Simulation summary

Ge2SeS (space group Pmc21) by r²SCANh (remark: doubtful: it includes the strain energy of another functional's geometry) => formation energy referenced to the Pnma phases of GeSe and GeS 6.758 meV atom⁻¹